Calculated properties

amorphous gallium zinc oxide with an atomic Ga:Zn ratio of 1:5, O atom (bonded to 4 Zn at 1.93 to 2.02 Å), pristine structure from quench run 1 by HSE06 on r2SCAN geometries (remark: such values missed their lab check; a learned potential made the glass) → ¹⁷O QCC (C_Q) 1.68 MHz
4H-carborundum, B_i, 4H polytype, charge +2, spin 1/2, about C3v symmetry, nucleus: B with 3 C at 1.66 to 1.67 Å and 3 Si at 2.15 Å, part of the defect and with the most spin by HSE06 hybrid DFT (remark: in a test radical the isotropic part was over 25% off the all-electron value) → smallest-magnitude ¹¹B A-tensor principal component 220 MHz, principal ¹¹B hyperfine coupling constant with the second-largest absolute value 220 MHz, largest-magnitude principal value of the ¹¹B hyperfine tensor 306 MHz, core polarisation term of the ¹¹B isotropic HFCC -35.0 MHz
bare TiN (100) substrate, C atom (bonded to 3 H and Al, and to Ti of the surface) of intact adsorbed AlMe2Cl, coverage = 0.86/nm2 by r2SCAN+rVV10 → shortest C–H bond length 1.09 Å, largest bond length d(C–H) 1.10 Å, length of the C–Al bond 1.99 Å, C(adsorbate)-Ti(surface) bond distance 2.65 Å, vertical distance above the highest heavy atom of the adsorbate-free surface 2.5 Å
loss of Cl⁻ from gaseous VCl3(NCO)⁻ to give VCl2(NCO) by ωB97M-V//ωB97X-D3(BJ) (remark: not checked against measurements; far from the other functionals) → dissociation energy D_0 3.60 eV
F at the asymmetric 70° grain boundary (10 -6 -4 1)/(8 -6 -2 -9) in hcp Ru, lowest arrangement found, 3.97 solute atoms per nm² by DFT (PBEsol) (remark: not checked against measurements; the solute changed the boundary's structure; a lower structure may exist) → average segregation energy per solute atom, referenced to the solute's most stable site in bulk Ru (negative = bound) -3.55 eV
GeS2 glass, one He atom, lowest-energy solute site in one amorphous cell, centred 3.34 Å from the nearest atom of the solute-free host, minimum solute–host separation r(He–Ge) = 3.36 Å by r2SCAN+rVV10 (remark: not checked against measurements; a learned potential made the glass) → E(host + dissolved gas) − E(host) − E(free gas) -0.02 eV, zero-point vibrational energy (ZPVE) correction to the solution energy 0.02 eV
amorphous Ga-Zn oxide (Ga:Zn = 1:2), Zn atom (bonded to 4 O; 3.67 Å from the defect) at interstitial H (charge -1; as H on metal; nearest metals Zn at 1.6 Å, Zn at 1.8 Å, Ga at 2.8 Å, Ga at 2.9 Å and Ga at 3.1 Å) by LAK on r2SCAN geometries (remark: such values missed their lab check; a learned potential made the glass; usually not the lowest form at this charge; the sign means little, as η is near 1) → QCC C_Q for Zn-67 -6.3 MHz
gas-phase reaction Zr(NMe2)4 + NH3 → Zr(NH2)(NMe2)3 + HNMe2 by PBE0-D3(BJ) → absolute wavenumber of the transition state's imaginary normal mode 1204 cm^-1, length of the N-H bond being cleaved at the first-order saddle point 1.270 Å, length of the Zr-N bond being cleaved at the first-order saddle point 2.298 Å, transition-state N-H bond length (bond being formed) 1.314 Å, transition-state Zr-N bond length (bond being formed) 2.328 Å
clean Cu(111), O atom (bonded to C, and to Cu of the surface) of intact adsorbed acetone, coverage = 1.14/nm2 by PBEsol ΔSCF on r2SCAN+rVV10 geometries → O 1s binding energy (referenced to the Fermi level, calibrated to one measured line) 531.86 eV
a Si vacancy near the interface of SiO2 on Si(001) (model 3), 3.4 Å into the Si from interface 1 by HSE06 hybrid DFT (remark: one site in one model; shallow levels aren't counted; a nearby site is lower; a lower state of another sort isn't counted; includes a wider rearrangement of the stack) → equilibrium trap charge state with EF at Ev of Si 0.00 e, q at EF = E_CBM of Si -1 e
gaseous TaBr, name: tantalum monobromide by CCSD(T)//ωB97X-D3(BJ) (remark: not checked against measurements; a ground state's spin is unsure) → EA (adiabatic) 1.31 eV
AlH(CH3)Cl(ads) → AlH(CH3)(ads) + Cl(ads) on Al-terminated θ-phase CuAl2(001) by r2SCAN+rVV10//rev-vdW-DF2 (remark: this method puts whole depositions too far uphill) → reaction energy for separately adsorbed reactants and products 0.29 eV
cubic perovskite strontium titanium oxide, In_Ti by DD-RSH-CAM (remark: this charge state isn't settled) → dNN(In–O) at q = +1 1.99 Å, off-centre displacement of the In atom at charge +1 0.20 Å, dNN(In–O) at q = 0 2.08 Å, off-centre displacement of the In atom at charge 0 0.04 Å, dNN(In–O) at q = -1 2.09 Å, off-centre displacement of the In atom at charge -1 0.00 Å
aqueous-phase scission of the indium–phosphorus bond in In(OH)2(H2O)-PH2 (a molecular model for InP) by the HF2⁻ ion, 3 added explicit waters, c(etchant) = 1 mol/L, via initial addition of the new group to the metal by PBE0-D3(BJ)/SMD//B3LYP-D4 (remark: this method missed its lab check; the change with temperature is unreliable; the metal has fewer neighbors than in many solids, so may react far more easily than its film; the metal may hold too few waters; ωB97M-V's barriers on metals are below measured ones) → base-10 logarithm of the per-bond Eyring rate in s⁻¹ at 80 °C and an etchant concentration of 1 mol L⁻¹ 2.3
cyclo[CH(CH3)CH2CH2CH2CH2](ads) on Al3Sc(111), Al/Sc-terminated by RPBE//rev-vdW-DF2 (remark: the same calculation in rev-vdW-DF2 missed its lab check) → ΔE_ads (negative for stable adsorption) 0.20 eV, formation energy relative to CH4(g) and H2(g) 5.05 eV
TaF* + NH3* formation from Ta(NH3)F* on the (10-11) plane of ε-TaN with a terminating N layer by r2SCAN+rVV10//rev-vdW-DF2 (remark: the same calculation in rev-vdW-DF2 missed its lab check; the barrier may be too low, as DFT didn't follow the whole path; the saddle is mainly another motion than the bond's breaking) → ETS − EIS, with the adsorbed reactant as initial state 0.35 eV
reactant complex of the gas-phase silylation Cu(Me-amd) + SiH4 → Cu(SiH3) + HMe-amd, singlet; HMe-amd: N,N'-dimethylacetamidine, Me-amd: N,N'-dimethylacetamidinate by PW6B95-D3(BJ)//ωB97X-D3(BJ) (remark: not checked against measurements) → relative enthalpy ΔH at 298 K (isolated reactants taken as zero) -87.7 kJ/mol
gas-phase reaction Mo((CH3)3CN)2(N(CH3)2)2 → MoH((CH3)3CN)2(N(CH3)2) + CH3NCH2 by PBE0-D3(BJ) → imaginary-mode wavenumber at the first-order saddle point, sign dropped 179 cm^-1, transition-state C–H bond length for the bond being broken 1.954 Å, transition-state Mo–N bond length for the bond being broken 2.40 Å, forming Mo-H bond distance at the TS 1.813 Å
Si-substituted anatase TiO2 (1 Si on Ti sites per 8 formula units), (001)-oriented film under +2% biaxial strain, space group P-42m by r2SCAN+rVV10 (remark: not checked against measurements) → average distance from Ti to its bonded neighbors 1.955 Å, smallest nearest-neighbor distance around Ti 1.909 Å, Ti effective coordination number 6, largest deviation of Ti from its ideal lattice site 0.06 Å, average distance from Si to its bonded neighbors 1.812 Å, smallest nearest-neighbor distance around Si 1.756 Å
NbC [Fm-3m], cleavage on the (100) plane, cut between atomic planes 2.24 Å apart, with Nb and C outermost on both sides by PBEsol on rescaled r2SCAN geometries (remark: not checked against measurements) → relaxed W_sep (1×1 cell, total for the two surfaces) 3.38 J/m², ideal work of separation W_sep to create two unrelaxed surfaces 4.15 J/m², peak cohesive stress in unrelaxed cleavage, approximated by the stress at r2SCAN's peak-stress opening 35.4 GPa
protonolysis reaction MoOF4(g) + HCl(g) → MoOClF3(g) + HF(g) by transition-state theory with Eckart tunneling on r2SCAN-D4//ωB97X-D3(BJ) (remark: the same calculation in ωB97M-V missed its lab check on rates; part of the path wasn't followed, so the barrier may be higher) → log₁₀ of the second-order rate constant (cm³ molecule⁻¹ s⁻¹) in the infinite-pressure limit at 100 °C -18.7, log₁₀ of the second-order rate constant (cm³ molecule⁻¹ s⁻¹) in the infinite-pressure limit at 200 °C -17.5, log₁₀ of the second-order rate constant (cm³ molecule⁻¹ s⁻¹) in the infinite-pressure limit at 300 °C -16.7, log₁₀ of the second-order rate constant (cm³ molecule⁻¹ s⁻¹) in the infinite-pressure limit at 400 °C -16.1
Al(N(CH3)3) adsorbed on Al/Ni-terminated NiAl(110) by RPBE//rev-vdW-DF2 (remark: the same calculation in rev-vdW-DF2 missed its lab check) → formation energy ΔEf with respect to solid aluminum and gaseous CH4, NH3 and H2 2.71 eV
tungsten silicide [I4/mmm], randomly placed interstitial N atoms, concentration of 5.8 per 100 host sites by DFT (PBEsol) → crystal density 9.67 g cm⁻³, relative volume difference from the pristine crystal with the same number of sites (uncertain by 0.5 percentage points or more) 4.0 %
hcp Zn [P63/mmc] by RPBE + Boltzmann transport → λa at 295 K, electron mean free path from (ρλ)_a/ρph,a 13.6 nm, electron mean free path λ along c at 295 K, from the ρλ product and the phonon-limited resistivity 8.72 nm, λe along a (current-weighted, T = 295 K) 13.5 nm, current-weighted average electronic mean free path in the c direction at 295 K 10.6 nm